crystal  space group  system  method  result
GeSn2N4  Pm  -  GGA-PBE  mean atomic volume 15.4 Å³ per atom
GeBi2Te4  -  sheet  GLLB-SC  conduction-band effective mass 0.12 m0